The band of the O-H stretch of OH bonded to Si (2 modes per cell) at the reacting site before the step O-H* + SiCl4 → O-SiCl3* + HCl on OH-terminated amorphous SiO2 (4.1 OH nm⁻²) (supercell cross-section 1.5 nm²) was studied in r2SCAN+rVV10 (remark: not checked against measurements; one small patch, and a learned potential made the glass), where its surface-normal component of the infrared intensity per cell equals 65 km/mol.
The band of the antisymmetric N-H stretch of weakly hydrogen-bonded NH2 bonded to Si (2 modes per cell) at the reacting site after the step N-H* + Si(nPr)Cl3 → N-Si(nPr)Cl2* + HCl on β-phase Si3N4 (0001) surface with areal densities of 6.0 NH2/nm² and 6.0 NH/nm² (supercell cross-section 1.5 nm²) was studied in PBEsol (remark: not checked against measurements; the product may have lower forms), where its surface-normal component of the infrared intensity per cell equals 40 km/mol.
Within rev-vdW-DF2, the band of the twist of SiH2 bonded to Cl and Si (one mode per cell) at the reacting site after the step SiH2Cl2(g) → SiH2Cl* + Cl* (at an adatom and the nearest rest atom (bare Si and bare Si)) on clean Si(111)-2×2 with adatoms (supercell cross-section 1.5 nm²) (remark: not checked against measurements; the product may have lower forms) is found to have a surface-normal component of the infrared intensity per cell of 0.0 km/mol.
Within r2SCAN+rVV10, the band of the Hf-O stretch of OH bonded to Hf (mixed with the torsion of OH bonded to Hf; one mode per cell) at the reacting site before the step O-H* + SiMe3(NMe2) → O-SiMe3* + HNMe2 on hydroxylated monoclinic HfO2(-111), with 2.3 terminal OH and 2.3 bridging OH per nm² (1.3 nm² cell) (remark: not checked against measurements) is found to have a surface-normal component of the infrared intensity per cell of 3.7 km/mol.
The band of the symmetric Ge-H stretch of GeH3 bonded to Ge (one mode per cell) at the reacting site before the step GeH3* → GeH* + H2(g) (at the two atoms of one dimer (Ge-GeH3 and Ge-H)) on otherwise H-covered Ge(001)-2×1 (2.6 nm² cell) was studied in r2SCAN+rVV10 (remark: not checked against measurements; this method's intensities are noisy on Si and Ge, and weak ones by twofold or more), where its surface-normal component of the infrared intensity per cell equals 42 km/mol.